DFT results

V_O–F pair near the monoclinic HfO₂(001)/amorphous SiO₂ heterointerface, 0.8 Å into the monoclinic HfO2 from interface 2
functional: TASK
remark: one site in one model; the same calculation in HSE06 missed its lab check
(+1/0) charge transition level above the VBM of monoclinic HfO₂: 4.89 eV